PbSeTeZn, free-standing 2D crystal by hybrid DFT (HSE06) (remark: doubtful) → ionization energy 6.1 eV
LaOPZn (space group P4/nmm), (100) surface, thickness t = 10.0 Å by r²SCAN+rVV10 → electron affinity 2.8 eV